DFT results

[DFT-PBEsol] Ba2SiSeS4 in Cm: D_calc = 3.950 g cm⁻³, mean NN distance = 2.404 Å, cell parameter a = 8.305 Å, unit cell dimension b = 10.03 Å, cell parameter along the c axis = 6.493 Å, lattice angle β of the conventional cell = 127.5 degrees
[DFT-r2SCAN] CoSbO4 in C2/c: maximum spin magnetic moment on a single atom = 1.823 Bohr magnetons
[HSEsol] Al4Pd2RuLa in R-3m, rhombohedral, neutral Va_{La} center, 32-atom host supercell: electronic DOS in a window of about ±0.4 eV centered on the Fermi energy = 0.288 states/eV per atom
[HSE12s] InAuLaSr in F-43m, cubic, Ba_{La} center, on 1 of 8 sublattice sites: electronic DOS in a window of about ±0.4 eV centered on the Fermi energy = 0.596 states/eV per atom
[DFT (LDA)] SnGeS2Se2 in Cm, sheet, 4 layers (remark: doubtful): EA = 5.4 eV
[SevenNet-l3i5+D3(BJ) (machine-learned potential)] ZrMgSe2 in P6_3/mmc, hexagonal: mean atomic volume = 20 Å^3/atom
[TM] Au2LaCa2 in P4/mbm, tetragonal (remark: doubtful: it includes the strain energy of another functional's geometry): formation energy per atom = -0.5 eV per atom
[DFT-PBEsol] Pt2Pd2Sn, (100) film, about 9 Å thick ({100} on the underlying tetragonal axes), with Co for the outermost Pd: work function = 4.7 eV
[r2SCAN+rVV10] V2ScK3O8 in P-3m1, trigonal, Ba_{K} center (12-fold site), 11.1% Ba-doped: total spin moment per cell = 0.989 Bohr magnetons, maximum spin magnetic moment on a single atom = 0.118 Bohr magnetons
[DFT-PBEsol] MgYHgIn in Imm2: cell parameter a = 5.052 Å, unit cell dimension b = 5.057 Å, cell parameter along the c axis = 7.178 Å, D_calc = 7.761 g cm⁻³, mean NN distance = 3.095 Å, mean In–neighbor distance (8 nearest neighbors) = 3.100 Å
[DFT-r2SCAN] TiNi5Cu2 in I4/mmm, neutral Ti vacancy, 32-atom cell, from the pure elements: formation energy = 3.7 eV
[revM06] Al3In4P4As3 in P1, triclinic, neutral P_{In} center (site 4 of 4), 28-atom host supercell: calculated largest spacing between adjacent energy levels near the Fermi level = 1.800 eV, calculated HOMO-LUMO energy gap ΔEHL = 1.800 eV
[SOGGA] La4SrBa3N4Se4 in P1, triclinic (remark: doubtful: it includes the strain energy of another functional's geometry): mixing energy relative to BaLaNSe and SrLaNSe in the Pca21 structure = 7.977 meV/atom
[DFT-PBEsol] Nb2TiZnO8 in P2, monoclinic, neutral Va_{Nb} center (4-fold site), 24-atom host supercell: total spin moment per cell = 5 Bohr magnetons, maximum spin magnetic moment on a single atom = 0.810 Bohr magnetons
[DFT-HSE06] Ta2O5 in Pmmn, orthorhombic: cell parameter a = 3.834 Å, unit cell dimension b = 12.98 Å, cell parameter along the c axis = 3.871 Å
[HSE12s] Ta2WMoC4 in P3m1, neutral C vacancy (next to 3 Mo and 3 Ta), 32-atom cell: electronic DOS in a window of about ±0.4 eV centered on the Fermi energy = 0.324 states/eV per atom
[HSEsol] WPdNi6 in P4/mmm, Pt substituting for Pd, 1 in 4: electronic DOS in a window of about ±0.4 eV centered on the Fermi energy = 0.369 states/eV per atom
[SOGGA] AgCuV3 in Fmm2, orthorhombic: calculated band-gap energy = 0.0 eV
[DFT-HSE06] TiK2O3 in Cmcm, orthorhombic, Hf_{Ti} center, on 1 of 6 sublattice sites: cell parameter a = 10.16 Å, unit cell dimension b = 6.988 Å, cell parameter along the c axis = 5.516 Å, average distance from the dopant site to its 5 nearest neighbors = 2.021 Å, ΔV/V (per-atom volumes) = 2.182 %
[HISS] V3ScB8 in P6/mmm, hexagonal: electronic DOS in a window of about ±0.4 eV centered on the Fermi energy = 0.239 states/eV per atom
[DFT-PBEsol] SnZrS4, Bi_{Sn} center in a sheet, on 1 of 6 sublattice sites: work function = 6.5 eV
[DFT-PBEsol] ZnCuNiSr in R3m, rhombohedral, Al_{Zn} center, on 1 of 8 sublattice sites: energy of substitution = -0.5 eV
[DFT-PBEsol] Al3PAs2(100) slab in C2, monoclinic, 11.9 Å thick: surface energy per unit area = 0.9 J/m^2
[DFT-r2SCAN] HfV2MgO6 in R3, rhombohedral, Zr_{Hf} center, on 1 of 4 sublattice sites: total spin moment per cell = 16 Bohr magnetons, maximum spin magnetic moment on a single atom = 1.659 Bohr magnetons
[DFT-HSE06] PtZr3N(110) slab in Cmcm, orthorhombic, 12.8 Å thick: work function = 3.2 eV
[DFT-PBEsol] LaRh2NiGa4 in R-3m: K0 = 120 GPa
[DFT-HSE06] Sn2AuLa5(010) slab in Pbam, orthorhombic, 12.8 Å thick: work function = 2.4 eV
[rev-vdW-DF2] SrMg6Al2 in P4/mmm, Ca substituting for Sr, 1 in 4: electronic DOS in a window of about ±0.4 eV centered on the Fermi energy = 0.420 states/eV per atom
[r2SCAN+D3(BJ)] ScBiSb2Te6 in Cm, neutral Sb vacancy (site 1 of 2), 30-atom cell (remark: doubtful): total spin moment per cell = 1.005 Bohr magnetons, maximum spin magnetic moment on a single atom = 0.122 Bohr magnetons
[SevenNet-l3i5 (machine-learned potential)] TlCaSbCl6 in P312, trigonal: mean atomic volume = 34 Å^3/atom
[DFT-r2SCAN] SnZnFeO4 in Imma, orthorhombic, neutral H_{i} center, 28-atom simulation cell, with respect to the elemental phases: formation energy = 1.5 eV
[r2SCAN+D3(BJ)] PtSnO4 in C2/m, monoclinic, nanosheet, thickness of 2 layers (remark: doubtful): conduction-band effective mass = 1.49 m_e